Calculated properties

gas-phase dissociative ionization e⁻ + Y(OMe) → Y + OCH3⁺ (rearranged) + 2 e⁻ / ωB97M-V//ωB97X-D3(BJ) (remark: not checked against measurements; an atom's spin-orbit lowering may be too small) / reaction threshold energy from thermochemistry at 0 K: 12.24 eV
silicon nitride wet-etch step in which water, aided by HF, cleaves the Si-N bond of the model cluster SiF3-N(SiH3)2 in aqueous solution, 3 additional explicit waters, etchant concentration 1 mol/L, associative mechanism, alternative to the lowest-energy path located / ωB97M-V/C-PCM//B3LYP-D4 (remark: this method missed its lab check; a structure keeps a stray imaginary mode; ωB97M-V's Si-N barriers are far below those from measured etch rates) / activation free energy at 25 °C (largest rise from the reactants or any earlier minimum): 69.9 kJ/mol
the reaction MoH2Cp2* → MoHCp2* + H* on Mo(110) precovered with 4.6 NH per nm², 1.75 nm² cell / rev-vdW-DF2 (remark: this method missed its lab check on clean surfaces' barriers) / activation barrier relative to the adsorbed reactant: 0.18 eV / E_TS relative to the gas-phase reactant: -3.67 eV
formation of cyclo[CH2CH2CH2CHCH]* and H* from cyclo[CH2CH2CH2CH2CH]* on the Ir(211) facet / RPBE//rev-vdW-DF2 / activation barrier relative to the adsorbed reactant: 0.04 eV
a free-standing (010) film of 6 cation layers cut from polar orthorhombic (Pca21) HfO2, polar axis c, with 2 NH3 taken up on each face per 26 Å² cell / r2SCAN+rVV10 (remark: not checked against measurements; the lowest empty level may be a vacuum state; sensitive to the arrangement of H; the k-mesh can miss a band edge) / mean electron affinity of the two faces: 0.55 eV / calculated bandgap (counting any surface states): 4.30 eV
gaseous NbMe3, name: trimethylniobium / r2SCAN-D4//ωB97X-D3(BJ) (remark: the singlet is spin-contaminated, so the true gap may differ much) / relative electronic energy of the singlet (triplet = 0): 0.15 eV
amorphous In2O3, In atom (bonded to 6 O; to 5 O without the defect; 3.74 Å from the defect) at interstitial H (charge +1; as a hydroxyl; nearest metals In at 2.5 Å, In at 2.6 Å, In at 2.7 Å, In at 2.7 Å and In at 2.7 Å) / LAK on r2SCAN geometries (remark: such values missed their lab check, which had only other elements; a learned potential made the glass) / C_Q(¹¹⁵In): -164 MHz
the gas-phase reaction Al(allyl)Me2 → AlMe2 + allyl / r2SCAN-D4//PBE0-D3(BJ) (remark: not checked against measurements) / bond dissociation enthalpy (BDE) at 298 K: 265.5 kJ/mol
cubic Ag2GeLi in Fm-3m, cubic, DFT-r2SCAN optimised crystal structure / DFT-r2SCAN / Fermi velocity averaged over the Fermi surface: 10.9 ×10⁵ m/s
SiClF adsorbed on the (110) facet of Mo3Si with Si as the terminating layer / rev-vdW-DF2 (remark: this method missed its lab check) / E_form using HF, SiH4, HCl and H2 gases as references: -2.86 eV
dimerized Si0.5Ge0.5(100)-2×1 with one H adsorbed at each end of every dimer, reaction Si-H* + Hf(NEtMe)4 → Si-Hf(NEtMe)3* + HNEtMe (ligand exchange on a hydrogen-ended surface), surface cell area 1.22 nm² / ωB97M-V//r2SCAN+rVV10 (remark: not checked against measurements; one random arrangement of the alloy) / E_ads of the unreacted molecule (negative = bound): -1.01 eV / reaction energy after desorption of the gaseous product, relative to the separated reactants: -0.22 eV / reaction energy at the most stable site found, from separated reactants to separated products: -0.35 eV / E_rxn with the gaseous product still adsorbed, relative to the separated reactants: -0.78 eV / energy needed to release the adsorbed product into the gas phase: 0.56 eV
aqueous Si-N scission with OH⁻ as the etching species (Si(NH2)3-NHSi(CH3)3 cluster for SiCN), with 3 extra explicit water molecules and 1 M etchant, via an associative route / ωB97M-V/SMD//B3LYP-D4 (remark: this method missed its lab check; in ωB97M-V/SMD it lies below a neighboring minimum, so is no barrier from that side) / relative Gibbs energy of TS3 (Si-N scission, 25 °C, separated reactants = 0): 47.6 kJ/mol